| formula | space group | case | functional | remark | result |
|---|---|---|---|---|---|
| HgZnSSe | R3m | - | PBEsol | - | bulk modulus B0 60 GPa |
| InBCO | - | free-standing 2D crystal | PBEsol | doubtful | conduction band minimum below the vacuum level 6.6 eV |